Calculations on an adsorbed Cu monomer on a pseudomorphic Rh double layer on Ir(111) with PBEsol (remark: not checked against measurements; the added element's arrangement is assumed) yield an E$_a$ for hopping along the fast-diffusion direction of 0.120 eV.